| Formula | Symmetry | System | Functional | Remark | Result | experimental value |
|---|---|---|---|---|---|---|
| Y$_3$Sc$_2$AlN$_6$ | No. 123 | - | PBEsol | without LO-TO splitting | top zone-centre optical mode 733 cm-1 | - |
| geikielite (magnesium titanate) | No. 148 | -3.6% uniaxial strain along [1-100], other dimensions held | HSE06 | - | computed E$_g$^dir 5.392 eV; strain-induced change in total energy 15.31 meV/atom; σ (uniaxial, tension positive) -13.73 GPa | unstrained MgTiO3 (geikielite, R-3): band gap 3.7 eV |
| PbBeZn$_2$S$_4$ | No. 156 | - | LDA (VWN) | - | computed E$_g$^dir 1.160 eV | - |
| K$_4$BeBi$_2$ | No. 166 | - | r2SCAN | - | average volume per atom 42.5 Å³ per atom | - |
| Li$_3$MoO$_3$F$_3$ | No. 146 | at 4.5 GPa | r2SCAN | - | computed energy gap 4.51 eV | - |
| BeZnPb2As4 | I-42m | - | LDA | - | near-Fermi-level density of states (DOS, window half-width ≈ 0.2 eV) 0.080 states/eV per atom | - |
| Zr$_4$RuPd | No. 123 | - | r2SCAN | - | ΔE$_f$ -0.48 eV atom⁻¹ | - |
| Fr2AgYBr2Cl4 | I4/mmm | - | r2SCAN | - | CBM effective mass 0.36 m₀ | - |
| Ba$_2$Au$_2$Zn | No. 71 | - | HSE03 | - | computed energy gap 0.00 eV | - |
| Ag$_2$SnSTe$_2$ | No. 36 | - | PET-OMat-S (machine-learned potential) | - | average volume per atom 30.9 Å³ per atom | - |
| NiZnAs | No. 129 | - | HSE06 | - | ΔE$_f$ -0.30 eV atom⁻¹ | - |
| In$_2$AlN$_3$ | No. 156 | -3% biaxial strain in the (0001) plane, other dimensions held | PET-MAD-S 1.6 (machine-learned potential) | - | strain-induced change in total energy 30.30 meV/atom; average in-plane normal stress (+ tensile, − compressive) -12.54 GPa | - |
| Cd$_4$HgS$_3$Te$_2$ | No. 160 | +2.25% shear strain between [11-20] and [1-100] | PET-OMat-S (machine-learned potential) | - | frequency of the lowest Γ-point optical mode (negative values denote imaginary frequencies) 19.22 cm-1 | - |
| BaAgSi | No. 194 | on the lattice of BaCuSi | r2SCAN | - | computed energy gap 0.00 eV | - |
| VCr3Se3S3 | P1 | - | PBEsol | not the ground state | ΔE$_f$ -0.67 eV atom⁻¹ | - |
| V$_5$Au | No. 65 | - | SOGGA11 | - | near-Fermi-level density of states (DOS, window half-width ≈ 0.2 eV) 1.167 states/eV per atom | - |
| Gd$_2$In | No. 194 | - | PBEsol | - | frequency of the lowest Γ-point optical mode (negative values denote imaginary frequencies) 50.60 cm-1 | - |
| BaCaCu$_2$P$_2$ | No. 164 | - | PET-OMat-S (machine-learned potential) | - | average volume per atom 21.0 Å³ per atom | - |
| Zn$_5$HgS$_2$Te$_4$ | No. 156 | - | PET-OMat-S (machine-learned potential) | - | c$_{44}$ 17.73 GPa; Poisson's ratio (Voigt–Reuss–Hill average) 0.312; isotropic aggregate V$_P$ 3.558 km/s; aggregate shear-wave velocity V$_S$ 1.858 km/s; θ$_D$ from the mean sound velocity 205.2 K | - |
| lithium metasilicate | No. 9 | - | PBEsol | doubtful | hole effective mass (harmonic mean over directions) 6.756 m₀ | - |
| Zn4HgTe5 | R3m | on the lattice of Cd4HgTe5 | HSE06 | - | computed energy gap 0.72 eV | - |
| Na$_2$BiIO$_6$ | No. 225 | - | PBEsol | - | frequency of the lowest Γ-point optical mode (negative values denote imaginary frequencies) -154.6 cm-1; average high-frequency dielectric constant 5.354; long-wavelength index of refraction (isotropic average) 2.314; refractive index difference n$_e$ − n$_o$ 0.000 | - |
| CdBe4Te5 | I-4m2 | - | PET-MAD-S 1.6 (machine-learned potential) | without LO-TO splitting | top zone-centre optical mode 495 cm-1 | - |
| YTiGe | No. 129 | on the lattice of YZrGe | r²SCAN+SOC | - | near-Fermi-level density of states (DOS, window half-width ≈ 0.2 eV) 0.961 states/eV per atom | - |